DFT results

* BaMg2N2 (P-3m1): r²SCAN, averaged at 300 K direction-averaged hole mass 1.00 m_0
* InSn2Br5 (I4/mcm): r²SCAN, averaged at 300 K direction-averaged hole mass 1.18 m_0
* rock-salt magnesium sulfide (Fm-3m): r²SCAN+rVV10, averaged at 300 K direction-averaged hole mass 1.00 m_0
* CuScS2 (P3m1): r²SCAN, averaged at 300 K direction-averaged hole mass 0.81 m_0